Calculated properties

With r2SCAN meta-GGA, we obtain for a substitutional Ni impurity at the Pt site (NiPt) (site 1 of 3) in orthorhombic Ga3Pt4Sr2As (space group C222) (site fraction 1/12) (remark: doubtful: the cells may differ in a second way, such as a distortion that only some of them made, so their differences needn't come from the stated change) a lattice parameter a of 6.350 Å and a lattice constant b of 6.245 Å.
Calculations on a substitutional N impurity at the As site (NAs) (site 2 of 5) in monoclinic Ga2In2BAs5 (space group Cm) (site fraction 1/15) with r2SCAN meta-GGA yield a lattice parameter a of 13.05 Å, a lattice constant b of 3.941 Å, a c of 9.677 Å, an average nearest-neighbor distance at the doped site of 1.483 Å and a volumetric strain based on volume per atom of -3.976 %.
With GGA-PBEsol, we obtain for monoclinic PdFe3Mn2 (space group C2/m) (remark: doubtful) a lattice parameter a of 8.050 Å, a lattice constant b of 3.513 Å, a c of 5.103 Å, a ρ of 9.347 g/cm^3, a ⟨dNN⟩ of 2.461 Å and an interaxial angle β in the conventional cell of 109.1 °.
Calculations on a substitutional Ag impurity at the Pt site (AgPt) in delafossite CoPtO2 (with 14.3% silver) with r2SCAN meta-GGA yield a lattice parameter a of 2.826 Å, a c of 17.91 Å, an avg. dopant–NN distance (2 neighbors) of 2.100 Å and a volumetric strain based on volume per atom of 0.968 %.